DFT results

Compound, Case, Theory, Remark, Result
α-cristobalite SiO2(101) with 4.9 single silanols per nm², "etch step (*O)2TiF2 + HCl(g) → (*O)TiClF2 + *OH (HCl breaking the Ti-O back bond; once the site has reacted with 1 HF; Ti in place of the reacting Si atom; the site also has a dative bond to *OH), 1.63 nm² cell", rev-vdW-DF2//r²SCAN+rVV10, r2SCAN+rVV10 missed its lab check on barriers, intrinsic activation barrier (referenced to the adsorbed reactants) 0.59 eV; TS energy relative to isolated reactants 0.28 eV; reverse activation energy from an intermediate 0.24 eV
(100)-oriented Si0.5Ge0.5 with a 2×1 surface whose dimer atoms each carry one H, "etch step (*Ge)(*GeH)(*Si)SiF + HF(g) + H2O(g) → (*GeH)(*Si)SiF2 + *GeH + H2O(g) (HF breaking the Si-Ge back bond, with H2O as the proton's relay), initial d(Si–F) = 1.61 Å, d(Si–Si) = 2.36 Å, d(Si–Ge) = 2.39 and 2.46 Å at the reacting Si, 2.39 Å bond cleaved, 1.22 nm² supercell", HSE06-D3(BJ)//r²SCAN+rVV10, r2SCAN+rVV10 missed its lab check on barriers; a higher saddle may lie on the way; one random arrangement of the alloy; the saddle covers only a later part of the step, intrinsic activation barrier (referenced to the adsorbed reactants) 1.24 eV; TS energy relative to isolated reactants 0.42 eV
amorphous GeS2, "reaction Ge-S + H2O → Ge-OH + H-S of one molecule with one Ge-S bond, at the bond with the lowest transition state found", PBE0-D3(BJ) on r²SCAN+rVV10 geometries, "barely checked against measurements; a learned potential made the glass; probably about 0.2 eV too low, to judge by coupled cluster on molecules; the attacked bond doesn't fully break", activation barrier ΔE‡ referenced to the molecule's most stable precursor state at the bond 1.22 eV
Si(111) with one H on each top Si atom, "etch step (*Si)SiF3 + HF(g) + NH3(g) → *SiH + NH3(g) + SiF4(g) (HF breaking the last Si-Si back bond, with NH3 as the proton's relay; once the site has reacted with 2 HF), 1.15 nm² surface cell", HSE06-D3(BJ)//r²SCAN+rVV10, r2SCAN+rVV10 missed its lab check on barriers, "ΔE‡ relative to the adsorbed state 0.44 eV; transition state energy with respect to the separated reactants -0.46 eV; ETS − E_products(ads) 1.51 eV; overall activation energy with desorption included, taken as the largest climb from any state to a later one 0.44 eV"
α-AlF3(01-12) with one extra AlF3 formula unit, "ligand transfer F* + SiCl3(CH3) → Cl* + SiFCl2(CH3), which hands Cl to the added Al atom (originally bonded to 5 F), 1.92 nm² surface cell", rev-vdW-DF2//r²SCAN+rVV10, r2SCAN+rVV10 missed its lab check on barriers; a lower path may exist; the barrier may be largely the molecule's release from another site, "ΔE‡ relative to the adsorbed state 1.49 eV; transition state energy with respect to the separated reactants 0.84 eV; ETS − E_products(ads) 1.92 eV; overall activation energy with desorption included, taken as the largest climb from any state to a later one 1.49 eV"
clean TiN(100) surface, "reaction Hf(NMe2)4 → C8H23HfN4* + H* (by C-H scission, on the surface's metal atoms; Hf(NMe2)4 = tetrakis(dimethylamido)hafnium) at a full inhibitor layer of 3-hexyne (bound by hexyne → C6H9* + ½ H2; 2.8 per nm²), 1.78 nm² supercell", rev-vdW-DF2//r²SCAN+rVV10, "not checked against measurements; from a constrained structure, not a true saddle; its electronic state is in doubt", ΔE‡ (from the adsorbed state) 1.63 eV
bare Mo(110) surface, "etch step CCl4(g) → CCl (on 3 Mo) + 3 Cl (each on 3 Mo) (CCl4 breaking its C-Cl bond), 1.12 nm² surface cell", r²SCAN+rVV10, not checked against measurements; no saddle was found, activation barrier from the start of the path 0.00 eV
"fluorinated wurtzite ZnO(10-10), with 11.9 F per nm²", "ligand transfer F* + Zn(CH3)2 → CH3* + ZnF(CH3), which hands CH3 to a top Zn atom (originally bonded to 4 F and 1 O), 1.34 nm² cell", r²SCAN+rVV10, "this method missed its lab check on barriers; other bonds change too; the surface is metastable, as it has a lower form", "activation barrier from an intermediate 0.43 eV; transition state energy with respect to the separated reactants -0.46 eV; reverse activation energy from an intermediate 0.89 eV; overall activation energy with desorption included, taken as the largest climb from any state to a later one 1.81 eV"